Simulation summary

## F4Fe (space group P2_1/c, #14)
r2SCAN+U results
atomic volume: 12.5 A^3/atom

## Na4Cu2NiF10 (space group P-1)
r2SCAN results
atomic volume: 11.9 A^3/atom

## C3SnSr2 (space group Pmmm, #47)
r2SCAN+rVV10 results
atomic volume: 20.6 A^3/atom

## Ga2O5Zr (space group P2/c, #13)
r2SCAN results
atomic volume: 10.1 A^3/atom

## monoclinic NiO3Y perovskite
r2SCANh results
atomic volume: 10.5 A^3/atom

## S6Si2Zr (space group P2/m, #10)
r2SCAN+rVV10 results
atomic volume: 26.2 A^3/atom

## GaO2Sc (space group C2/m, #12)
r2SCAN results
atomic volume: 13.0 A^3/atom

## S5SbScSn (space group P2_1/m, #11)
HSE06+D3 results
atomic volume: 22.4 A^3/atom

## AsLa5Ni2 (space group C2/c, #15)
r2SCAN results
atomic volume: 27.8 A^3/atom

## BGaO6Sn2 (space group P-1, #2)
r2SCAN+rVV10 results
atomic volume: 11.6 A^3/atom

## N5Nb2ScZn (space group P3m1, #156), no spin
r2SCAN results
atomic volume: 12.0 A^3/atom

## Mo2Te3 (space group C2/c, #15)
r2SCAN+rVV10 results
atomic volume: 26.6 A^3/atom

## In2GeS5 (space group C2/m)
r2SCAN+rVV10 results
atomic volume: 22.7 A^3/atom

## Be4AlC2HS (space group P63mc)
r2SCAN results
atomic volume: 10.8 A^3/atom

## Zn2TiMoN4 (space group P-3m1)
r2SCAN results
atomic volume: 10.4 A^3/atom

## Sr3La2As4 (space group Cmcm)
r2SCAN results
atomic volume: 32.4 A^3/atom